DFT results

ilmenite-type magnesium metasilicate, (10-11) surface, 7.9 Å film | DFT (PBE) | ionization energy 5.51 eV